Simulation summary

C₂H₆* → 2 CH₃* step on a slab of RuSi(110) (CsCl prototype) terminated by Ru/Si | optB88-vdW//rev-vdW-DF2 (remark: not checked against measurements) | reaction energy (each species adsorbed separately) 0.81 eV
*SiI₃OH → *SiI₂OH + *I on t-WSi₂(112) (tetragonal phase, Si-terminated) | rev-vdW-DF2 (remark: not checked against measurements) | reaction energy (each species adsorbed separately) -1.69 eV